| Crystal | Symmetry | System | Method | Remark | Result |
|---|---|---|---|---|---|
| RhV7 | Im-3m | Rh-site Ru, 1 of 4 replaced | r2SCAN meta-GGA | - | length of lattice vector a 5.953 Å; average bond length at the dopant site (8 nearest neighbors) 2.554 Å; change in average atomic volume 0.017 % |
| HfAgGe2 | P4/nmm | Al substituting for Ge (next to 4 Ge and 4 Hf), 1 in 16 | r2SCAN meta-GGA | - | DOS within ~0.4 eV of E_F 0.386 states/eV per atom |
| GaNiPdTi | F-43m | neutral Pd-site vacancy, 32 atoms per supercell | GGA-PBEsol | - | DOS within ~0.4 eV of E_F 0.786 states/eV per atom |
| MgPtPdGe | F-43m | (110) surface, 4.4 Å film | GGA-PBEsol | - | DOS within ~0.2 eV of E_F 0.609 states/eV per atom |
| Al2Ga4PSb5 | R3 | - | HSE06 hybrid DFT | - | volume per atom 27.4 A^3/atom |
| Zr4CSb2As | - | (11-20) film, about 7 Å thick, with Sn for the outermost Sb | HSE06 hybrid DFT | - | calculated band gap 0.00 eV |
| Bi2La4Sb2ScZr3 | C2 | - | HSE06 hybrid DFT | - | DOS within ~0.4 eV of E_F 1.025 states/eV per atom |
| TaW2Mo | P4mm | (110) surface, 6.7 Å film | r2SCAN+D3(BJ)-ATM | - | work function 4.79 eV |
| AlAuHfNi | P-3m1 | neutral Hf-site vacancy, 32 atoms per supercell | GGA-PBEsol | - | DOS within ~0.4 eV of E_F 0.461 states/eV per atom |
| Cu2HfS2Se | C2/m | - | r2SCAN meta-GGA | - | hole effective mass m_h* harmonically averaged over directions 0.534 m_e |
| BaHf4S8 | R-3m | - | r2SCAN meta-GGA | - | length of lattice vector a 7.233 Å; c lattice constant 22.82 Å |
| AuCaZn3 | Cmcm | (110) face, 10.2 Å thick | HSE06 hybrid DFT | - | DOS within ~0.2 eV of E_F 0.363 states/eV per atom |
| Na2O3U | C2/m | (010) face, 10.2 Å thick | HISS | doubtful: it includes the strain energy of another functional's geometry | surface energy 0.71 J/m^2 |
| Cd3Cl2O2 | P21/c | (001) face, 8.9 Å thick | DFT-LDA | - | E_vac − E_CBM 5.00 eV |
| TiRh5Ga4 | P4/mmm | (110) surface, 8.3 Å film | r2SCAN meta-GGA | - | work function 4.74 eV |
| PuSe | Fm-3m | Pu-site Hf, 1 of 16 replaced | GGA-PBEsol | - | length of lattice vector a 5.739 Å; average bond length at the dopant site (6 nearest neighbors) 2.789 Å; change in average atomic volume -1.541 % |